Calculated properties

| Formula | Space group | Functional | Remark | Incompressibility [GPa] |
|---|---|---|---|---|
| CuAgZnGeS<sub>4</sub> | I-4, no. 82 | GGA-PBEsol | - | 78 |
| Cd<sub>8</sub>S<sub>6</sub>SeTe | R3m, no. 160 | Stillinger-Weber (force field) | - | 58 |
| CuAgCoBr<sub>4</sub> | I-4, no. 82 | GGA-PBEsol | - | 18 |
| Au<sub>2</sub>Ga<sub>2</sub>SeS<sub>3</sub> | Cm, no. 8 | GGA-PBEsol | - | 33 |
| CsLiO2Cl | Cm | HSE | - | 16 |
| In<sub>2</sub>Al<sub>4</sub>N<sub>5</sub>P | P3m1, no. 156 | GGA-PBEsol | - | 145 |
| InAl2NAs2 | Cm | SevenNet-0 (machine-learned potential) | doubtful: it relaxed to a cell whose proportions differ from the given one's by over 8% | 70 |
| Hg<sub>3</sub>Zn<sub>2</sub>Se<sub>5</sub> | Imm2, no. 44 | PET-MAD-S 1.6 (machine-learned potential) | - | 52 |
| InAsO<sub>4</sub> | Cmmm, no. 65 | SevenNet-0 (machine-learned potential) | - | 175 |
| Sc<sub>2</sub>O<sub>2</sub>S | P-3m1, no. 164 | MACE-MPA-0 (machine-learned potential) | - | 129 |
| MgScGa<sub>6</sub> | P4/mmm, no. 123 | MACE-MPA-0 (machine-learned potential) | - | 64 |
| CaSb2ZrO6 | R3 | GGA-PBEsol | - | 33 |